Q: What does TM give for C18H12Br4 (P-1)?
A: The mean electron mass is 0.66 m_e.

Task: estimate the N12-SX result for kesterite Cu2CdGeSe4 (I-4, tetragonal) (lattice parameters set to MgCu2GeSe4 values).
Answer: calculated band gap 1.06 eV
When unstrained Cu2CdGeSe4 (stannite, I-42m) is measured, the band gap is 1.29 eV (300 K, indirect).

Task: estimate the RPA@PBEsol result for PdCo2FeN (P4/mmm, tetragonal) (remark: doubtful: it includes the strain energy of another functional's geometry).
Answer: energy of formation -0.07 eV/atom

Task: estimate the DFT (PBEsol) result for Al4NiPtAgRh (Pmmm, orthorhombic).
Answer: density of states within about 0.2 eV of the Fermi level 0.381 states/eV per atom, shear modulus (Hill average) 47.20 GPa, Young's modulus (Hill average) 129.5 GPa, Poisson's ratio (Hill average) 0.372, longitudinal speed of sound in a polycrystal 5.174 km/s and transverse speed of sound in a polycrystal 2.336 km/s